Simulation summary

* Σ3 (112)[1-10] symmetric tilt grain boundary in bcc Mo, pulled along its normal at 0 K with the lateral lattice held, 20-site bicrystal 2.7 Å across at its narrowest with boundaries 13 Å apart: DFT-PBEsol (remark: not checked against measurements; too small to tell from the scatter between runs) change in the ideal tensile strength from the perfect crystal's (that being pulled the same way in its smallest cell) -6.0 %